Computed values

formula	method	remark	valence band offset of the film with respect to the substrate [eV]	conduction band offset of the film with respect to the substrate [eV]
PrSF(001) with a LaSF(001) overlayer, lattice match 2	r2SCAN+rVV10 with HSE06 band edges	4f levels left out	-0.150	0.126